Calculations on the gas-phase reaction BiH2(hmds) → BiH + SiMe3(NHSiMe3) (hmds: bis(trimethylsilyl)amido) with r2SCAN-D4//PBE0-D3(BJ) (remark: not checked against measurements; the products need a change of spin) yield a one-step enthalpic barrier at 298 K of 128.9 kJ/mol.